DFT results

## HfZrO4 (Pc), C on O's site next to N on O's site, an ordered alloy, in its lowest form at each charge
r²SCAN results
remark: its two charges lie on unlike sites or axes; not checked against measurements
(3+/+) transition level above the valence band: 2.11 eV
pressure coefficient of the (+3/+1) charge transition level with respect to the valence band edge: -7 meV/GPa
linear pressure coefficient of E_CBM − ε(+3/+1): 20 meV/GPa

## diamond cubic Si (Fd-3m), Sn on Si's site next to a vacancy of Si, net spin 1 μB at charge -1 and 0 μB at charge -2
r²SCAN results
remark: it has rearranged away from the named sites; one charge would lose its carrier to a band; this method missed its lab check
(-/2-) double acceptor level above the valence band: 0.77 eV
(-/2-) double acceptor level below the conduction band: 0.00 eV

## baddeleyite (zirconium dioxide), Pb-for-Zr substitution, minimum-energy configuration at every charge state
HSEsol results
remark: not checked against measurements
(+/0) donor level above the valence band: 0.27 eV
pressure coefficient of the (+1/0) charge transition level with respect to the valence band edge: -3 meV/GPa
linear pressure coefficient of E_CBM − ε(+1/0): 10 meV/GPa

## rutile titania (#136), Sc-for-Ti substitution
r2SCAN with HSE06 band edges results
remark: less sure for a partly filled d or f shell; a charge may not be stable; the host's gap is unsure; this method missed its lab check
(+/-) transition level above the valence band: 0.04 eV
(+/-) transition level below the conduction band: 3.34 eV

## indium gallium zinc oxide (#160), Cd-for-Ga substitution
r2SCAN with HSE06 band edges + a polaron self-interaction correction results
remark: may be too deep; the host's gap may be too narrow; this method missed its lab check
(0/-) acceptor level above the valence band: 1.04 eV
(0/-) acceptor level below the conduction band: 1.99 eV

## 2H-molybdenum diselenide, interstitial As atom
HSE results
remark: a lower state may be missing; a charge may not be stable; this method missed its lab check
(3+/2+) triple donor level above the valence band: 0.02 eV
(3+/2+) triple donor level below the conduction band: 1.39 eV
(2+/0) transition level above the valence band: 0.21 eV
(2+/0) transition level below the conduction band: 1.20 eV

## HfO2 (Pca21), Ir on Hf's site
HSE results
remark: spin-orbit coupling matters here, and is left out; less sure for a partly filled d or f shell; a charge may not be stable; the carriers may be the host's own; the host's gap may be too narrow
(3+/2+) triple donor level above the valence band: 0.11 eV
(3+/2+) triple donor level below the conduction band: 5.96 eV

## wurtzite cadmium sulphide (#186), C-for-S substitution
G0W0@r2SCAN + r2SCAN+rVV10 relaxation energies results
remark: a charge may not be stable; not converged with the cell's size; not checked against measurements
(-/2-) double acceptor level above the valence band: 2.26 eV